[r2SCAN+rVV10] K2LaP2S7 (P21/c, No. 14): E(VB) − E(VB−1) = 0.00 eV
[r2SCAN+rVV10] Rb3BrClF (P21/m, No. 11): E(VB) − E(VB−1) = 0.00 eV
[r2SCAN+rVV10] Ba3CaP2Br2 (Cm, No. 8): E(VB) − E(VB−1) = 0.03 eV
[r2SCAN+rVV10] Tl2CaBr8 (C2/m): E(VB) − E(VB−1) = 0.01 eV
[DFT-r2SCAN] K3Ge2Nb3O13 (P-62m, No. 189): E(VB) − E(VB−1) = 0.00 eV
[DFT-r2SCAN] Rb4P2Se6·4H2O (Pnnm, No. 58): E(VB) − E(VB−1) = 0.00 eV
[r2SCAN+rVV10] C11H6ClO3P (P-1): E(VB) − E(VB−1) = 0.00 eV
[r2SCAN+rVV10] BaCaTe2 (P63/mmc, No. 194): E(VB) − E(VB−1) = 0.31 eV
[DFT-r2SCAN] LaIrSe3 (Pnma, No. 62): E(VB) − E(VB−1) = 0.00 eV
[DFT-r2SCAN] CaWON2 (P1, No. 1): E(VB) − E(VB−1) = 0.42 eV
[r2SCAN+rVV10] AgInP2Se6 (P-31c, No. 163): E(VB) − E(VB−1) = 0.00 eV
[DFT-r2SCAN] zinc metagermanate (C2/c, No. 15): E(VB) − E(VB−1) = 0.05 eV
[r2SCAN+rVV10] La3SbSe6 (Cmc21, No. 36): E(VB) − E(VB−1) = 0.25 eV
[DFT-r2SCAN] caesium beryllium phosphate (Pnma, No. 62): E(VB) − E(VB−1) = 0.00 eV
[DFT-r2SCAN] arsenopyrite-type rhodium diphosphide: E(VB) − E(VB−1) = 0.00 eV
[r2SCAN+rVV10] Tl5PaS5 (C2/m): E(VB) − E(VB−1) = 0.02 eV
[DFT-r2SCAN] Sr2LaBiO6 (C2/m, No. 12): E(VB) − E(VB−1) = 0.05 eV
[r2SCAN+rVV10] InGa4Sb5 (R3m, No. 160): E(VB) − E(VB−1) = 0.00 eV
[DFT-r2SCAN] Ag2BiScSe4 (P2/m, No. 10): E(VB) − E(VB−1) = 0.60 eV
[r2SCAN+rVV10] RbLi2PSe4 (I-42m): E(VB) − E(VB−1) = 0.03 eV
[DFT-r2SCAN] Sr2AuScO6 (Fm-3m, No. 225): E(VB) − E(VB−1) = 0.00 eV
[r2SCAN+rVV10] Na2PbGeBr6 (R3, No. 146): E(VB) − E(VB−1) = 1.11 eV
[r2SCAN+rVV10] K3TaTe2S2 (Fmm2, No. 42): E(VB) − E(VB−1) = 0.32 eV
[r2SCAN+rVV10] Ag4SeS (I41md): E(VB) − E(VB−1) = 0.00 eV
[DFT-r2SCAN] Ca3GeS4 (Pmm2, No. 25): E(VB) − E(VB−1) = 1.81 eV
[r2SCAN+rVV10] BaSiP2 (C2/c, No. 15): E(VB) − E(VB−1) = 0.00 eV
[DFT-r2SCAN] NaBa3BiO6 (R-3c, No. 167): E(VB) − E(VB−1) = 0.00 eV
[r2SCAN+rVV10] ZrOSCl6 (P21/c, No. 14): E(VB) − E(VB−1) = 0.00 eV
[r2SCAN+rVV10] RbAgLaCl5 (C2/c, No. 15): E(VB) − E(VB−1) = 0.00 eV
[r2SCAN+rVV10] Na3Ag3CdBr8 (R-3m, No. 166): E(VB) − E(VB−1) = 0.00 eV
[DFT-r2SCAN] RbVWO6 (P312, No. 149): E(VB) − E(VB−1) = 0.34 eV
[DFT-r2SCAN] Ca2AgSbS4 (Fmm2, No. 42): E(VB) − E(VB−1) = 0.50 eV